{"compound": "hydroxylated monoclinic HfO2 (-111) facet with 2.3 terminal OH and 2.3 μ-OH groups per nm²", "system": "surface O atom (bonded to H and 3 Hf; donating an H bond to Cl; 1.1 Å below the adsorbate-free surface's top heavy atom) beside reacted SiMe2Cl2 (split into C2H6ClSi (on Hf and O) and Cl (on Hf)), surface coverage 0.76 nm⁻²", "method": "PBEsol ΔSCF on r²SCAN+rVV10 geometries", "remark": "its lab check passed, but had no case like this; other products may be lower", "binding energy E_b of the oxygen 1s level with respect to the vacuum level of the surface without adsorbates (calibrated to one measured line) [eV]": 536.87, "O 1s relative binding energy (substrate line set to zero) [eV]": 1.53}
{"compound": "(101) face of alpha-cristobalite SiO2 carrying 4.9 hydroxyls per square nanometre as single silanols", "system": "surface O atom (bonded to Si, and to Y of the adsorbate; accepting an H bond from O; 0.3 Å below the adsorbate-free surface's top heavy atom) beside the adsorbed product of the step O-H* + YCp3 → O-Y(C5H5)2* + CpH, surface coverage 0.61 nm⁻²", "method": "PBEsol ΔSCF on r²SCAN+rVV10 geometries", "remark": "its lab check passed, but had no case like this; the product may have lower forms", "binding energy E_b of the oxygen 1s level with respect to the vacuum level of the surface without adsorbates (calibrated to one measured line) [eV]": 535.89, "O 1s relative binding energy (substrate line set to zero) [eV]": -2.05}